Calculated properties

DFT-r2SCAN gives B3-type AlN with cation-site occupancies of 4.17% Sr and 4.17% Zr (no applied stress, one SQS realization with cell contents Al44Sr2Zr2N48) (remark: not checked against measurements) a lattice constant a of 4.443 Å.

DFT-PBEsol gives silicon-doped wurtzite Zn0.67Mg0.33O (4.17% of the cation sites) with 4.17% compensating cation vacancies (no applied stress, one SQS realization with cell contents Zn28Mg16Si2O48) (remark: not checked against measurements) a lattice constant a of 3.241 Å and a lattice constant c of 5.149 Å.

DFT (LDA) gives rock salt ZnO with Se on 4.17% of the anion sites (Zn48O46Se2 supercell, zero stress) (remark: not checked against measurements) a lattice constant a of 4.267 Å.

DFT (LDA) predicts that zinc blende AlN with Mg on 16.7% of the cation sites and Sn on 16.7% of the cation sites (stress-free, one quasi-random Al32Mg8Sn8N48 cell) (remark: not checked against measurements) has a lattice constant a of 4.481 Å.

DFT-r2SCAN predicts that layered hexagonal (held flat) AlN with Zr on 6.25% of the cation sites and compensating vacancies on 2.08% of the cation sites (clamped to the wurtzite phase's (0001) plane at +3% biaxial strain, one quasi-random Al44Zr3N48 cell) (remark: not checked against measurements) has a lattice constant a of 3.247 Å and a lattice constant c of 4.296 Å.

DFT (LDA) predicts that (Ba, Hf) co-substituted perovskite CaTiO3 (4 Ba on Ca sites and 4 Hf on Ti sites per 8 formula units) (P1, one SQS, σij = 0, pseudocubic frame with a ≤ b ≤ c) (remark: not checked against measurements) has a lattice constant a of 3.932 Å, a lattice constant b of 3.959 Å, a lattice constant c of 4.010 Å and a volume per formula unit of 62.42 Å³.

DFT-PBEsol gives layered hexagonal phase of Al0.67Sc0.33N containing zinc at 2.08% and hafnium at 2.08% of the cation sites, constrained to stay flat (no applied stress, one SQS realization with cell contents Al30Sc16HfZnN48) (remark: not checked against measurements) a lattice constant a of 3.444 Å and a lattice constant c of 4.295 Å.

r²SCAN+rVV10 gives rock salt AlN with As on 4.17% of the anion sites (Al48N46As2 supercell, zero stress) (remark: not checked against measurements) a lattice constant a of 4.101 Å.